- CHNH2* dissociation to NH2* + CH* on Si-terminated MoSi2(112) (tetragonal phase): rev-vdW-DF2 (remark: not checked against measurements; the surface itself rearranges) reaction energy (each species adsorbed separately) -1.38 eV
- amorphous In-Ga-Zn oxide (In:Ga:Zn = 2:1:1), O atom (bonded to 2 In and 2 Zn; 2.76 Å from the defect) at interstitial H (charge -1; as a hydroxyl; nearest metals In at 2.6 Å, Zn at 2.6 Å, In at 2.6 Å, In at 2.6 Å and Zn at 2.7 Å): DFT (r2SCAN) (remark: such values missed their lab check; a learned potential made the glass; it may ionize in a larger cell; metals trap two of the electrons, and in HSE06 such forms are almost never as stable as charge +1; the sign means little, as η is near 1) quadrupole coupling C_Q of ¹⁷O -1.95 MHz, field-gradient asymmetry η 0.98
- bare Cu(111), reaction Hf(MeCp)2Me(OMe) → C14H19HfO* + H* (by C-H scission; Hf(MeCp)2Me(OMe) = methoxo(methyl)bis(methylcyclopentadienyl)hafnium), 1.48 nm² cell, gas at 10 Pa: transition-state theory on optB88-vdW//r2SCAN+rVV10 (remark: r2SCAN+rVV10 missed its lab check on sticking probabilities; assumes that the H is carried off) log10 of the net rate per site in s⁻¹, ignoring competing reactions (150 °C) -6.1, log10 of the net rate per site in s⁻¹, ignoring competing reactions (250 °C) -5.6, log10 of the net rate per site in s⁻¹, ignoring competing reactions (350 °C) -5.2, log10 of the net rate per site in s⁻¹, ignoring competing reactions (450 °C) -4.9
- HfSi (hafnium monosilicide) [No. 62], randomly distributed Si vacancies, Si-site fraction 12%, overall site fraction 6.2/100: r2SCAN on PBEsol geometries rough share of the projected density of states at the Fermi level (on Hf) 93 %, rough share of the projected density of states at the Fermi level (on Si) 7 %
- amorphous 3:2:1 indium-gallium-zinc oxide, In atom (bonded to 5 O; 3.81 Å from the defect) at interstitial H (charge +1; as a hydroxyl; nearest metals Zn at 2.4 Å, Ga at 2.5 Å, In at 2.6 Å, In at 2.9 Å and Ga at 3.0 Å): HSE06 on r2SCAN geometries (remark: such values missed their lab check, which had only other elements; a learned potential made the glass) quadrupole coupling C_Q of ¹¹⁵In -188 MHz
- Sc2RuIn [No. 123], orientation-averaged, single crystal, diffuse surface scattering (p = 0): PBEsol + a Boltzmann size-effect model (remark: not checked against measurements; its bulk resistivity comes from a calculation that missed its lab check) square-wire resistivity at 295 K (5 nm wide) 54.4 μΩ cm, square-wire resistivity at 295 K (10 nm wide) 34.1 μΩ cm, square-wire resistivity at 295 K (20 nm wide) 23.9 μΩ cm, square-wire resistivity at 295 K (50 nm wide) 18.0 μΩ cm
- a-InGaZnO4 at a low density of 4.75 g/cm³, H atom (of a hydroxyl; nearest O at 0.966 and 2.37 Å; its O has Ga at 1.81 Å (which has 4 O), Zn at 1.98 Å (4 O)) at interstitial H (charge +1; as a hydroxyl; nearest metals Ga at 2.4 Å, Zn at 2.6 Å, Ga at 3.2 Å, In at 3.2 Å and Ga at 3.4 Å): DFT (r2SCAN) (remark: such values missed their lab check, which had only other elements; a learned potential made the glass; includes a lasting rearrangement of the glass) quadrupole coupling C_Q of ²H 0.295 MHz, field-gradient asymmetry η 0.08
- bare (110) face of tungsten, reaction HfCl4 → HfCl3* + Cl* at a full inhibitor layer of hexanethiol (bound by HexSH → C6H13S* + ½ H2; 6.1 per nm²), less one molecule per cell,, A = 1.48 nm² per cell: rev-vdW-DF2//r2SCAN+rVV10 (remark: not checked against measurements; from a constrained structure, not a true saddle; the inhibitors move aside, over an unknown barrier; the reference layer relaxed to a lower form; the top may be a constrained point on the way into the layer) transition-state energy (relative to the separated reactants) 1.29 eV, shift of the transition-state energy by the inhibitor (inhibited less uninhibited surface, each at its best site) 3.90 eV
- zinc-blende boron arsenide, Si-for-As substitution (Si_As), charge state -1, free-carrier scattering neglected: HSE06 (partly with r2SCAN force constants) + T-matrix and Boltzmann transport (remark: the same calculation in r2SCAN missed its lab check on dopants that give free carriers) lattice thermal conductivity at 300 K (1e17 defects/cm³) 1610 W/(m K), lattice thermal conductivity at 300 K (1e18 defects/cm³) 1450 W/(m K), lattice thermal conductivity at 300 K (1e19 defects/cm³) 835 W/(m K), lattice thermal conductivity at 300 K (1e20 defects/cm³) 273 W/(m K), lattice thermal conductivity at 300 K (1e21 defects/cm³) 99.6 W/(m K)
- Si(111) surface with each outermost Si atom capped by one H atom, surface Si atom (bonded to 3 Si, and to Hf of the adsorbate; 0.1 Å above the adsorbate-free surface's top heavy atom) beside the adsorbed product of the step Si-H* + HfCl4 → Si-HfCl3* + HCl, surface coverage 0.87 nm⁻²: PBEsol ΔSCF on r2SCAN+rVV10 geometries (remark: its lab check passed, but had no case like this; the product may have lower forms) core-level Si 2p3/2 binding energy (from the vacuum level of the adsorbate-free surface, calibrated to one measured line) 103.92 eV, core-level Si 2p3/2 binding-energy shift (relative to the substrate's own line) -0.20 eV
- [YF6]3- in aqueous media, octahedral structure, 2S + 1 = 1: ωB97M-V/SMD//B3LYP-D4 with no outer waters Wiberg bond order from Y to F 0.47
- cubic gallium arsenide, Zn-for-Ga substitution (Zn_Ga), 1×10²⁰ cm⁻³ of defects in the -1 charge state, neglecting phonon-carrier scattering: PBEsol (partly with r2SCAN force constants) + T-matrix and Boltzmann transport (remark: the same calculation in r2SCAN missed its lab check on dopants that give free carriers; the defect's scattering is probably a little low; the change in the bonds probably reaches beyond the atoms calculated) reduction of the lattice thermal conductivity at 300 K 7.6 %, added thermal resistivity at 300 K 2.3 m K/kW